First-principles data

Q: What does r2SCAN give for Ti4Fe5Al(100) surface in #123 (outermost layer Ti4Al, subsurface 5 Fe)?
A: The work function φ is 4.02 eV.

Task: estimate the r2SCAN result for the (001) surface of La5Ru2Sn in I4/mcm (ending in half a plane of Sn over 2 La).
Answer: work function φ 3.83 eV